Calculated properties

LaLuO₈V₂ in I-4m2, tetragonal (biaxial ε_∥ = -2.4%, (100) plane) was studied in DD-RSH-CAM, where its computed direct band gap equals 6.035 eV. Within DFT-HSE06, Zn3Hg2STe4 in R3m (on the lattice of Cd3Hg2STe4) is found to have a computed direct band gap of 0.411 eV.